An In atom (neighbours O at 2.06, 2.07, 2.12, 2.14 and 2.34 Å; nearest metal Ga at 3.19 Å; 2.56 Å from the defect) at interstitial H (charge +1; as a hydroxyl; nearest metals Ga at 2.4 Å, In at 2.6 Å, In at 2.6 Å, In at 2.9 Å and In at 3.2 Å) in a-In-Ga-O (cation ratio In:Ga = 1:1) was studied in HSE06 ΔSCF on r²SCAN geometries (remark: not checked against measurements; a learned potential made the glass; without the cell's charged background, about 0.2 eV higher per unit of positive charge), where its core-electron binding energy shift ΔCEBE of In 3d from the In mean in the defect-free film equals 0.78 eV.

An In atom (neighbours O at 2.10, 2.12, 2.14 and 2.23 Å; H at 1.81 Å; nearest metal Ga at 3.16 Å; 1.81 Å from the defect) at interstitial H (charge -1; as H on metal; nearest metals In at 1.8 Å, In at 2.1 Å, Zn at 2.9 Å, In at 3.4 Å and In at 3.5 Å) in InGaZnO4 (amorphous, low density, 5.53 g/cm³) was studied in LAK ΔSCF on r²SCAN geometries (remark: not checked against measurements; a learned potential made the glass; usually not the lowest form at this charge; without the cell's charged background, about 0.2 eV higher per unit of positive charge), where its core-electron binding energy shift ΔCEBE of In 3d from the In mean in the defect-free film equals -0.10 eV.